Simulation summary

PBEsol run on W (space group Im-3m), randomly placed Mo atoms on W sites, 25.0 per 100 lattice sites finished: shortest Mo–Mo distance = 2.71 Å, smallest separation between any molybdenum atom and its nearest tungsten neighbour = 2.71 Å, shortest W–W distance = 2.71 Å